NiCoGeO4 (Imma) by r2SCAN+U (remark: the magnetic order is undecided) -> maximum local moment m_max 2.49 Bohr magnetons, saturation magnetic polarisation J_s 0.00 T, ferromagnetic stabilization energy relative to the lowest competing magnetic order -18.5 meV per magnetic atom
Mn3Ni2PdAs3 (Imm2) by DFT (r2SCAN) -> maximum local moment m_max 3.88 Bohr magnetons, saturation magnetic polarisation J_s 1.01 T, Fermi-level spin polarization magnitude 61 %, ferromagnetic stabilization energy relative to the lowest competing magnetic order 148 meV per magnetic atom
MnNi2Zn (Fm-3m, cubic) by DFT (r2SCAN) -> maximum local moment m_max 3.63 Bohr magnetons, saturation magnetic polarisation J_s 1.22 T, Fermi-level spin polarization magnitude 26 %, ferromagnetic stabilization energy relative to the lowest competing magnetic order 36 meV per magnetic atom
Co2F10Mn3 (C2, monoclinic) by r2SCAN+U -> maximum local moment m_max 4.27 Bohr magnetons, saturation magnetic polarisation J_s 0.06 T, ferromagnetic stabilization energy relative to the lowest competing magnetic order -23 meV per magnetic atom